First-principles data

MoOI₂ adsorbed on tetragonal MoSi₂(110) with mixed Mo/Si termination was studied in r2SCAN+rVV10//rev-vdW-DF2 (remark: the same calculation in rev-vdW-DF2 missed its lab check), where its ΔE_ads (negative for stable adsorption) equals -5.31 eV and its E_f (vs. Mo(s), HI(g), H₂O(g), H₂(g)) equals -4.50 eV. Within r2SCAN+rVV10, ZrCl4 adsorbed on InP(100)-(2×2), ending in P dimers with one H each (coverage 0.72 per nm², intact) (remark: not checked against measurements) is found to have a binding energy to the surface (negative if bound) of -1.27 eV.